Computed values

Q: What does harmonic transition-state theory on RPBE//rev-vdW-DF2 give for the reaction CH3CCHCCH2* → CH2CCHCCH2* + H* on Sc/Si-terminated ScSi(010) (axes c < a < b)?
A: The log10 of the forward rate constant in s⁻¹ (200 °C) is 2.6, the log10 of the forward rate constant in s⁻¹ (300 °C) is 4.4, the log10 of the forward rate constant in s⁻¹ (400 °C) is 5.7 and the log10 of the backward rate constant in s⁻¹ (300 °C, per site at unit coverages) is 4.1.

Task: estimate the harmonic transition-state theory on r2SCAN+rVV10//rev-vdW-DF2 result for the surface reaction SiCl2I_ads → SiClI_ads + Cl_ads on C54-type TiSi2(131) terminated by both Si and Ti atoms (axis convention a < b < c) (remark: the same calculation in rev-vdW-DF2 missed its lab check on barriers; the saddle is mainly another motion than the bond's breaking; further bonds break past the saddle).
Answer: log10 of the forward rate constant in s⁻¹ (200 °C) 7.5, log10 of the forward rate constant in s⁻¹ (300 °C) 8.4, log10 of the forward rate constant in s⁻¹ (400 °C) 9.0 and log10 of the backward rate constant in s⁻¹ (300 °C, per site at unit coverages) -3.4

Q: What does harmonic transition-state theory on rev-vdW-DF2 give for the reaction Mo(N(CH3)2)3* → Mo(N(CH3)2)2* + N(CH3)2* on Si-terminated hexagonal MoSi2(10-11) (remark: this method missed its lab check on barriers; the saddle has no imaginary mode on a rigid slab)?
A: The log10 of the forward rate constant in s⁻¹ (200 °C) is 11.9, the log10 of the forward rate constant in s⁻¹ (300 °C) is 12.0, the log10 of the forward rate constant in s⁻¹ (400 °C) is 12.1 and the log10 of the backward rate constant in s⁻¹ (300 °C, per site at unit coverages) is 1.6.

Q: What does harmonic transition-state theory on r2SCAN+rVV10//rev-vdW-DF2 give for the reaction CN* → C* + N* on Si-terminated NiSi2(111) (remark: the same calculation in rev-vdW-DF2 missed its lab check on barriers; the surface itself rearranges; a much lower path may exist)?
A: The log10 of the forward rate constant in s⁻¹ (200 °C) is -22.3, the log10 of the forward rate constant in s⁻¹ (300 °C) is -16.4 and the log10 of the forward rate constant in s⁻¹ (400 °C) is -12.3.

Task: estimate the harmonic transition-state theory on optB88-vdW//rev-vdW-DF2 result for RuH2(PF3)* dissociation to RuH(PF3)* + H* at the (0001) surface of ruthenium (remark: the same calculation in rev-vdW-DF2 missed its lab check on barriers; the barrier may be too low, as DFT didn't follow the whole path).
Answer: log10 of the forward rate constant in s⁻¹ (200 °C) 12.0, log10 of the forward rate constant in s⁻¹ (300 °C) 12.2 and log10 of the forward rate constant in s⁻¹ (400 °C) 12.3

Q: What does harmonic transition-state theory on r2SCAN+rVV10//rev-vdW-DF2 give for the reaction SiHOC(CH3)(CHC(CH3)(O))* → SiOC(CH3)(CHC(CH3)(O))* + H* on Ni/Si-terminated NiSi(010) (axes b < a < c) (remark: the same calculation in rev-vdW-DF2 missed its lab check on barriers)?
A: The log10 of the forward rate constant in s⁻¹ (200 °C) is 8.3, the log10 of the forward rate constant in s⁻¹ (300 °C) is 9.2, the log10 of the forward rate constant in s⁻¹ (400 °C) is 9.8 and the log10 of the backward rate constant in s⁻¹ (300 °C, per site at unit coverages) is 6.5.

Q: What does harmonic transition-state theory on optB88-vdW//rev-vdW-DF2 give for CH3C(CH2)(CH3)N* dissociation to CH3C(CH2)CH3* + N* at the (110) surface of molybdenum (remark: the same calculation in rev-vdW-DF2 missed its lab check on barriers)?
A: The log10 of the forward rate constant in s⁻¹ (200 °C) is 6.8, the log10 of the forward rate constant in s⁻¹ (300 °C) is 7.9, the log10 of the forward rate constant in s⁻¹ (400 °C) is 8.8 and the log10 of the backward rate constant in s⁻¹ (300 °C, per site at unit coverages) is 3.6.

Q: What does harmonic transition-state theory on rev-vdW-DF2 give for the reaction CO2* → CO* + O* on Ir(111) precovered with 9.7 O per nm² (1.03 nm² cell) (remark: this method missed its lab check on clean surfaces' barriers; the layer rearranges into a higher form than its reference, and a lower one may exist; the search may have missed a lower arrangement of the layer)?
A: The log10 of the forward rate constant in s⁻¹ (200 °C) is -8.6, the log10 of the forward rate constant in s⁻¹ (300 °C) is -5.3, the log10 of the forward rate constant in s⁻¹ (400 °C) is -3.0, the log10 of the backward rate constant in s⁻¹ (300 °C, per site at unit coverages) is 5.9 and the log10 of the reaction probability per collision from the gas (300 °C, if the layer doesn't block it) is -17.5.